{"formula": "Ta2V3Si", "sg": "P63/mmc", "case": "(10-11) surface", "xc": "r²SCAN", "γ_surf [J/m^2]": 2.79}
{"formula": "Cd₂GeSiAs₄", "sg": "I4̄, #82", "case": "(103) surface plane", "xc": "r2SCAN+rVV10", "remark": "may be polar", "γ_surf [J/m^2]": 0.83}
{"formula": "Al₂Co₃Fe", "sg": "P3̄m1, #164", "case": "(0001) surface plane", "xc": "r²SCAN", "γ_surf [J/m^2]": 2.53}
{"formula": "Ca₄LiB₃N₆", "sg": "Im3̄m, #229", "case": "(211) surface plane", "xc": "r²SCAN", "remark": "may be polar", "γ_surf [J/m^2]": 1.47}
{"formula": "Ag2ZnGeTeS3", "sg": "Cm", "case": "(010) surface", "xc": "r²SCAN", "γ_surf [J/m^2]": 0.38}
{"formula": "YLa₃O", "sg": "Pm3̄m, #221", "case": "(211) surface plane", "xc": "r2SCAN+rVV10", "γ_surf [J/m^2]": 1.13}
{"formula": "NaTa3O8", "sg": "P21/c", "case": "(001) surface", "xc": "r²SCAN", "γ_surf [J/m^2]": 0.87}
{"formula": "CdCu₂SiSeS₃", "sg": "Cm, #8", "case": "(001) surface plane", "xc": "r2SCAN+rVV10", "γ_surf [J/m^2]": 0.51}
{"formula": "spinel Co₂ZnO₄", "case": "(111) surface plane, spin polarization neglected", "xc": "r2SCAN+U", "γ_surf [J/m^2]": 2.49}
{"formula": "Ag₅SbS₄", "sg": "Cc, #9", "case": "(001) surface plane", "xc": "r²SCAN", "γ_surf [J/m^2]": 0.33}
{"formula": "Si7C", "sg": "P-43m", "case": "(311) surface", "xc": "r²SCAN", "γ_surf [J/m^2]": 1.32}
{"formula": "NdNa₃Br₆", "sg": "R3, #146", "case": "(101̄4) surface plane", "xc": "r2SCAN+rVV10", "γ_surf [J/m^2]": 0.31}